compound; system; theory; remark; result
aqueous [MoF3(OH)3]²⁻; octahedral, triplet; ωB97M-V/SMD//B3LYP-D4 with no outer waters; a species may have a lower form; "lowest Mo–F WBI 0.41; largest Mo–F Wiberg bond order 0.47; minimum Mo–OH Wiberg bond order 0.54; largest Mo–O(hydroxo) Wiberg bond index 0.73"
aqueous [MoF2(OH)2(H2O)2]⁻; octahedral, quartet; ωB97M-V/SMD//B3LYP-D4 with no outer waters; -; "lowest Mo–F WBI 0.41; largest Mo–F Wiberg bond order 0.47; minimum Mo–OH Wiberg bond order 0.52; largest Mo–O(hydroxo) Wiberg bond index 0.58; lowest Mo–H2O bond order (Wiberg) 0.24; maximum Mo–OH₂ Wiberg bond index 0.26"